DFT results

| crystal | case | method | remark | result |
|---|---|---|---|---|
| bare monoclinic HfO2(-111) | one impact of a neutral 25 eV Ne atom, incident along the normal, on a line that passes 0.80 Å from O 1.2 Å below the top and 1.59 Å from Hf 1.2 Å below the top, slab at 0 K, depths below the host's highest atom, negative above it | r2SCAN molecular dynamics | one trajectory, not a mean | projectile's kinetic energy 27.1 fs into the simulation 4.84 eV; projectile's kinetic energy 35.6 fs into the simulation 4.77 eV; projectile's kinetic energy 68 fs into the simulation 2.03 eV; projectile's kinetic energy 100.6 fs into the simulation 1.04 eV; projectile's kinetic energy 127.2 fs into the simulation 0.22 eV; projectile's kinetic energy 211.2 fs into the simulation 0.10 eV |
| amorphous In-Ga oxide (In:Ga = 1:1) | In atom (bonded to 5 O at 2.04 to 2.29 Å), defect-free, quenched sample 5 | DFT-r2SCAN | such values missed their lab check, which had only other elements; a learned potential made the glass | ¹¹⁵In C_Q 198 MHz; electric field gradient asymmetry parameter 0.69 |